DFT results

crystal, case, theory, remark, E_ads of the unreacted molecule (negative = bound) [eV], energy change on going from the separated reactants to the product [eV]
clean (110)-oriented GaAs surface, "reaction In(CH3)3(g) → In(CH3)2* + CH3* (dissociative adsorption; In(CH3)2 goes to the As atom and CH3 to the Ga atom) at two top atoms that face each other across a trough (bare Ga and bare As), 1.35 nm² surface cell", rev-vdW-DF2//r²SCAN+rVV10, not checked against measurements, -0.87, -1.19
otherwise H-passivated Si(001)-2×1 surface, "reaction PCl3(g) → PCl2* + Cl* (dissociative adsorption) at neighbouring atoms of two dimers in one row (bare Si and bare Si), 2.36 nm² surface cell", HSE06-D3(BJ)//r²SCAN+rVV10, not checked against measurements, -1.27, -3.53